Simulation summary

Q: What does RPBE give for an O<sub>i</sub>-Vac<sub>Al</sub> pair in Zr-Al compound Zr<sub>4</sub>Al<sub>3</sub> (P6/mmm) (remark: not checked against measurements; a lower pair with a displaced host atom isn't counted)?
A: The defect formation energy relative to the lowest-energy O site at the Zr-rich limit where a native defect becomes spontaneous is 0.44 eV, the defect formation energy relative to the lowest-energy O site at the Al-rich limit where a native defect becomes spontaneous is 2.03 eV and the formation energy relative to the most stable O site, at the midpoint of the chemical potential range is 1.23 eV.

Q: What does DFT (PBEsol) give for interstitial O in Ni2Al3 (P-3m1) (having pushed one Ni off its site) (remark: not checked against measurements; a lower pair with a displaced host atom isn't counted)?
A: The defect formation energy relative to the lowest-energy O site at the Ni-rich limit where a native defect becomes spontaneous is 0.00 eV, the defect formation energy relative to the lowest-energy O site at the Al-rich limit where a native defect becomes spontaneous is 0.65 eV and the formation energy relative to the most stable O site, at the midpoint of the chemical potential range is 0.19 eV.